Simulation summary

Within r²SCAN+D3(BJ), C4H5N3Se5 (space group P-1) is found to have a volumetric mass density of 3.024 g cm⁻³, an average distance from each atom to its closest neighbor of 1.412 Å, an a-axis length of 7.291 Å, a b-axis length of 8.194 Å, a length of lattice vector c of 9.965 Å and an average distance from the Se site to its first coordination shell of 1.673 Å.
Within PBEsol, the cesium calcium bismuth bromide CsCaBiBr$_6$ (space group P$\bar{3}$1m) (remark: doubtful) is found to have a direction-averaged hole mass m$_h$ (harmonic mean) of 1.630 m_e.
Y$_3$LuS$_4$Te$_2$ (space group P$\bar{1}$) (P$\bar{1}$ ordered phase, 36% dissimilar pairs) was studied in r²SCANh, where its calculated band gap equals 2.69 eV.
Ge$_4$SiC$_5$ (space group R3m) was studied in HSE06, where its calculated band gap equals 0.00 eV.